[r2SCAN] Mg₂CdZnSe₄ in #8: electron effective mass = 0.16 electron masses
[mTASK] C₁₄H₄S₁₂ in #4: electron effective mass = 3.69 electron masses
[r²SCAN+D3(BJ)] C10H6Te2 in P-1: electron effective mass = 1.69 electron masses
[GLLB-SC] NbSe₂Cl₂, ultrathin sheet: electron effective mass = 1.33 electron masses
[r2SCAN] Cs₂Pt₄SeS₅ in #8: electron effective mass = 0.50 electron masses
[HSE06+D3] RhTeCl in C2/m, +1.2% shear strain between [001] and [010] (remark: doubtful): electron effective mass = 0.46 electron masses
[GAM] GaLuO₃ in #10: electron effective mass = 0.42 electron masses
[PBEsol] Ga₄In₃N₇ in #160: electron effective mass = 0.23 electron masses
[r²SCAN+D3(BJ)] C3H12AlN in R3m: electron effective mass = 1.66 electron masses
[vdW-DF2] Pb2AlNbO6 in Fm-3m, on the lattice of Ba2AlNbO6 (remark: doubtful): electron effective mass = 0.71 electron masses
[r2SCAN] Cu₂HgSiSe₂Te₂ in #39: electron effective mass = 0.08 electron masses
[mTASK] Al₄BP₅ in #119: electron effective mass = 0.39 electron masses
[LDA] YHCl₂ in #194, +0.5% uniaxial deformation along [11̄00]: electron effective mass = 0.71 electron masses
[HSE06] cesium tetrathioarsenate (Cs₃AsS₄) in #217: electron effective mass = 0.56 electron masses
[PBEsol] Ag₄Cd₂SnGeS₈ in #6, pressure: 3 GPa: electron effective mass = 0.10 electron masses
[PBEsol] K2Hf2O5 in C2/m: electron effective mass = 0.50 electron masses
[LAK] NbF5 in P4/n: electron effective mass = 3.56 electron masses
[HSE06] beta-cristobalite silica in #122, +2.4% equibiaxial strain in (100), other strain components zero: electron effective mass = 0.57 electron masses; vs experiment: SiO2 (amorphous): electron mass = 0.5 m_e (film, tunnelling effective mass, thermally grown thin oxide, Fowler-Nordheim tunnelling)
[r²SCAN+rVV10] Sc₂Al₂GaN₅ in #166: electron effective mass = 0.49 electron masses
[PBEsol] AgZnPO4 in I-4: electron effective mass = 0.43 electron masses
[r2SCAN] LaKSeTe in #160: electron effective mass = 0.63 electron masses
[r2SCAN] ZrSiC₂ in #156: electron effective mass = 0.33 electron masses
[LDA] Rb₂MgH₄ in #139: electron effective mass = 0.41 electron masses
[r²SCAN+rVV10] cubic potassium manganese chloride, -1% isotropic strain within the (111) plane (remark: doubtful): electron effective mass = 2.77 electron masses